a free-standing (110) film of 6 cation layers cut from rutile (P42/mnm) GeO2, 2×1 cell, bare, doped with 1 Hf for Ge per 36 Å² cell, dopants in the middle layers / r2SCAN+rVV10 (remark: not checked against measurements; the k-mesh can miss a band edge) / ionisation energy on the higher-vacuum-level side 8.19 eV / ionization energy of the surface with the lower vacuum level 8.16 eV / EA (higher-vacuum-level surface) 6.01 eV / electron affinity χ at the face with the lower vacuum level 5.98 eV / calculated VBM–CBM gap (counting any surface states) 2.18 eV